| Formula | Symmetry | Case | Theory | Remark | Result |
|---|---|---|---|---|---|
| ZnAg3Sc2Mg2 | P-4m2, no. 115 | Cd-on-Mg substitution, 12.5% Cd-doped | AM05 | - | near-Fermi-level density of states (DOS, window half-width ≈ 0.4 eV) 0.580 states/eV per atom |
| Pb2HgMgP4 | I-4, no. 82 | - | r2SCAN meta-GGA | - | bulk modulus K 56 GPa |
| Hf3Cr2N5 | I4/mmm | (110) surface, 8.8 Å film | SevenNet-l3i5 (machine-learned potential) | - | E_surf 1.03 J/m² |
| PdHfTe4 | P-3m1, no. 164 | P-on-Te substitution (next to 3 Pd), 1 out of 16 | MACE-MPA-0 (machine-learned potential) | doubtful: it includes the strain energy of another functional's geometry | substitutional energy 0.78 eV |
| Mo3Se3I | R-3, no. 148 | - | GFN1-xTB (tight binding) | - | near-Fermi-level density of states (DOS, window half-width ≈ 0.4 eV) 1.071 states/eV per atom |
| HfSnS4 | P3m1 | neutral Hf-on-Sn antisite (site 1 of 2), 48-atom cell, from the pure elements | vdW-DF2 | doubtful: it includes the strain energy of another functional's geometry | formation energy -3.71 eV |
| (110) PdRb2F3Br surface | Amm2, no. 38 | thickness t = 7.2 Å | HISS | doubtful: the cells may differ in a second way, such as a distortion that only some of them made, so their differences needn't come from the stated change | computed min. direct gap 4.505 eV |
| Ni2CuPtFe | Pm, no. 6 | - | PBEsol+DMFT | - | long-time d-shell moment in the paramagnet (maximum over sites) 2.410 Bohr magnetons; maximum equal-time d-shell moment 2.687 Bohr magnetons |